Calculations on tetragonal AlGaTeSe4 (I-4) with PBEsol+D3(BJ) yield a cell volume per atom of 23.8 Å3/atom.

With r2SCAN meta-GGA, we obtain for Fe3Co2Ni (P3m1) (remark: not the ground state; doubtful) a cell volume per atom of 11.4 Å3/atom.

With PET-OMat-S (machine-learned potential), we obtain for La2CeSn3Bi6 (C2/m) a cell volume per atom of 30.0 Å3/atom.

Calculations on KRhTe2 (P-3m1) with r2SCAN+D3(BJ) yield a cell volume per atom of 27.6 Å3/atom.

Calculations on orthorhombic Zn2BiSbN4 (Pmn21) with HSE06 hybrid DFT yield a cell volume per atom of 14.6 Å3/atom.

Calculations on orthorhombic HfTi3Mn3Ir (Pmmm) with GGA-PBEsol yield a cell volume per atom of 13.8 Å3/atom.

Calculations on monoclinic MgSn3PbSe5 (Cm) with HSE06 hybrid DFT yield a cell volume per atom of 26.6 Å3/atom.

Calculations on orthorhombic TaVFe (Imma) with GGA-PBEsol yield a cell volume per atom of 13.4 Å3/atom.